Computed values

Crystal  Space group  System  Method  Lowest optical phonon at the zone centre (negative if imaginary) [cm⁻¹]  Mean electronic relative permittivity  Long-wavelength refractive index (mean over directions)
BaSrMgB2S6  Cm, #8  (100) in-plane biaxial strain of -2%  DFT (PBEsol)  -56.24  5.460  2.337